Simulation summary

SevenNet-0 (machine-learned potential) predicts that ZrNbN₂ (Pmma) (remark: without LO-TO splitting) has a highest Γ-point phonon frequency of 601 cm-1.
DFT-PBEsol predicts that BaTa2O6 (P-31m) (-1.5% biaxial strain in the (11-20) plane) (remark: without LO-TO splitting) has a highest Γ-point phonon frequency of 764 cm-1.